Compound	Case	Functional	Remark	Isotropic component of the ¹⁷⁷Hf hyperfine tensor [MHz]	¹⁷⁷Hf anisotropic hyperfine parameter b (A∥ = a + 2b) [MHz]
zircon-type hafnium(IV) silicate	Co_Hf, charge -3, spin 1, about C2v symmetry, nucleus: Hf with 8 O at 2.00 to 2.36 Å, 3.4 Å from the atom with the most spin, mean of 2 alike	r2SCAN on HSE06 geometries	hardly checked against measurements for such a metal; the isotropic part lacks core polarization	0.24	0.20